Crystal & Symmetry & System & Method & Remark & Result \\
\hline
monoclinic CoIr$_2$NiSi$_4$ & Pm & +5.4% shear strain between [001] and [010] & GGA-PBE & doubtful & density of states within about 0.2 eV of the Fermi level 0.251 states/eV per atom \\
CsCl-type HgLa & Pm$\bar{3}$m & - & LDA & - & density of states within about 0.2 eV of the Fermi level 1.283 states/eV per atom; mean Fermi velocity 3.848 10⁵ m/s \\
C15 lanthanum dialuminide & - & at 6 GPa & LDA & - & density of states within about 0.2 eV of the Fermi level 0.600 states/eV per atom \\
CuAgO & F-43m & - & LDA & doubtful & density of states within about 0.2 eV of the Fermi level 0.814 states/eV per atom \\
tetragonal VAl$_3$ (vanadium trialuminide) & I4/mmm & on the lattice of NbAl3 & GGA-PBEsol & - & density of states within about 0.2 eV of the Fermi level 0.240 states/eV per atom; mean Fermi velocity 2.064 10⁵ m/s \\
CuBiN2 & I-42d & - & GGA-PBE & - & density of states within about 0.2 eV of the Fermi level 0.442 states/eV per atom \\
rhombohedral HfN$_5$Nb$_2$Zr$_2$ & R3m & at 12 GPa & r2SCAN+SOC & - & density of states within about 0.2 eV of the Fermi level 0.326 states/eV per atom \\
tetragonal TiSe$_2$ (titanium(IV) selenide) & P4$_2$/nmc & - & GGA-PBEsol & - & density of states within about 0.2 eV of the Fermi level 0.460 states/eV per atom \\